DFT results

r2SCAN predicts that Bi2O6PbSn [R-3] (remark: without LO-TO splitting) has a highest zone-center phonon of 609 cm-1. DD-RSH-CAM gives wolframite-type InO4V [P2/c] (+3% biaxial strain in the (001) plane) a theoretical smallest direct gap of 3.960 eV. HSE06 predicts that ordered Zr0.5Ti0.5Ni3 [Cmmm] has a density of states within about 0.4 eV of the Fermi level of 0.437 states/eV per atom, a highest zone-centre vibration of the computed cell of 257.1 cm⁻¹ and an energy of mixing from TiNi3 and ZrNi3 in the I4/mmm structure of 14.27 meV/atom. HSE06 gives Cl5Rb2STa [I4mm] a theoretical band gap of 3.47 eV.